We ran r2SCAN meta-GGA on a pair of substitutional titanium (replacing rhodium) and interstitial oxygen atoms in Rh (Fm-3m, no. 225) (108-site supercell, pair separation 4.18 Å, 1 common host neighbor, O coordinated by 4 Rh) and found that its minimum O-Rh distance is 1.91 Å.